{"compound": "tetragonal Fe3Pt2Mn", "space_group": "P4/mmm, No. 123", "method": "GGA-PBEsol", "volume [Å³/atom]": 13.0}
{"compound": "rhombohedral ordered AlP0.25As0.75", "space_group": "R3m, No. 160", "system": "+1.5% (0001) biaxial strain", "method": "LDA", "volume [Å³/atom]": 22.2}
{"compound": "monoclinic AgHgPS3", "space_group": "Cc, No. 9", "method": "r²SCAN", "volume [Å³/atom]": 22.1}
{"compound": "tetragonal ordered Sc0.5In0.5N", "space_group": "P4/mmm, No. 123", "method": "GGA-PBE", "volume [Å³/atom]": 12.5}
{"compound": "Zr2CSi", "space_group": "R-3m", "method": "GGA-PBE", "volume [Å³/atom]": 16.3}
{"compound": "monoclinic TaNb3As2P2", "space_group": "Cm, No. 8", "method": "GGA-PBEsol", "volume [Å³/atom]": 16.3}
{"compound": "rhombohedral CoPtNi2", "space_group": "R-3m, No. 166", "method": "GGA-PBEsol", "volume [Å³/atom]": 11.9}
{"compound": "cubic Sc4Co7Ge6", "space_group": "Im-3m, No. 229", "method": "PET-OMAD-S (machine-learned potential)", "volume [Å³/atom]": 13.6}